Computed values

CuPd2Sn [P4/mmm] / DFT-LDA / cell volume per atom 14.6 Å3/atom
FeAc2NaSe6 [Fm-3m] / BEEF-vdW / cell volume per atom 25.4 Å3/atom
Sc4Ac2O8IBr [I4/mmm] / DFT (PBEsol) / cell volume per atom 17.0 Å3/atom
Ni3Rh3IrMo [P-4m2] / DFT-LDA / cell volume per atom 12.4 Å3/atom